Computed values

wurtzite AlN, nitrogen-site carbon (C(N)), charge +2, spin 1/2, about Cs symmetry, nucleus: Al with 3 N at 1.85 to 1.88 Å and 1 C at 1.95 Å, 1.95 Å from the atom with the most spin by DD-PBE0 on HSE06 geometries (remark: this charge is never the stable one; the ground state is unsure) => aluminum-27 nuclear quadrupole coupling eQV_zz/h 5.19 MHz, ∫(ρ↑ − ρ↓) dV over the atom's Voronoi cell 0.006 electrons
alpha-Al2O3 (R-3c), carbon-oxygen pair (C(Al)–O(i)), charge +2, spin 1/2, about C1 symmetry, nucleus: Al with 6 O at 1.85 to 1.99 Å, 1.86 Å from the atom with the most spin by HSE06 hybrid DFT => aluminum-27 nuclear quadrupole coupling eQV_zz/h 2.81 MHz, quadrupole asymmetry parameter 0.83, ∫(ρ↑ − ρ↓) dV over the atom's Voronoi cell -0.003 electrons, s-projected spin magnetization within the atom's PAW sphere -0.002 electrons, p-orbital spin population in the atom's PAW sphere -0.004 electrons, d-orbital spin population in the atom's PAW sphere 0.001 electrons